* AgKIn2O2 (Cm): MS-PBEl electronic density of states near the Fermi level (within about 0.2 eV) 0.241 states/eV per atom
* Au2In4Sn (I4mm): r²SCAN electronic density of states near the Fermi level (within about 0.2 eV) 0.413 states/eV per atom
* Ti6AgIn (Pm-3), at 1.5 GPa: PBEsol (remark: doubtful: the average over energy may be far from the value at the Fermi level itself, and can even change the other way) electronic density of states near the Fermi level (within about 0.2 eV) 1.023 states/eV per atom
* Mg2Cu (Fm-3m): rSCAN electronic density of states near the Fermi level (within about 0.2 eV) 0.447 states/eV per atom, average vF 9.945 10⁵ m/s
* NbW2Mo4 (C2/m), at 8 GPa: LDA electronic density of states near the Fermi level (within about 0.2 eV) 0.493 states/eV per atom
* Ge2Ga2Te5 (P-3m1), +1% biaxial strain in the (0001) plane: HSE06 electronic density of states near the Fermi level (within about 0.2 eV) 0.233 states/eV per atom
* L12 HfIr3, at 2 GPa: WC electronic density of states near the Fermi level (within about 0.2 eV) 0.702 states/eV per atom, average vF 4.998 10⁵ m/s
* TaVSSe3 (P3m1): TM electronic density of states near the Fermi level (within about 0.2 eV) 0.520 states/eV per atom, degree of spin polarisation around EF 8.67 %, maximum site-projected spin moment 0.947 μB
* AgSb2PSe2 (I-4m2): r²SCAN electronic density of states near the Fermi level (within about 0.2 eV) 0.376 states/eV per atom
* PdPt3In4 (Im-3m): BLYP electronic density of states near the Fermi level (within about 0.2 eV) 0.369 states/eV per atom
* MgZrZn (P4/nmm), on the lattice of MgZrAg: TPSS electronic density of states near the Fermi level (within about 0.2 eV) 0.695 states/eV per atom
* LaPtAlGe (Cmcm), +2% uniaxial strain along [010], other dimensions held: AM05 electronic density of states near the Fermi level (within about 0.2 eV) 0.625 states/eV per atom
* MnFe4Co4Ni (P4mm): r²SCAN electronic density of states near the Fermi level (within about 0.2 eV) 0.841 states/eV per atom, degree of spin polarisation around EF -57.71 %, maximum site-projected spin moment 3.099 μB
* NiCuAl2 (Cmme), on the lattice of IrCuAl2: PBEsol electronic density of states near the Fermi level (within about 0.2 eV) 0.387 states/eV per atom
* FeMnPtPd2Ni3 (Pm), at 1.5 GPa: r²SCAN electronic density of states near the Fermi level (within about 0.2 eV) 0.727 states/eV per atom, degree of spin polarisation around EF -58.89 %, maximum site-projected spin moment 3.764 μB
* MgIr2Ga2 (P4/mbm), at 3 GPa: HSE12s electronic density of states near the Fermi level (within about 0.2 eV) 0.199 states/eV per atom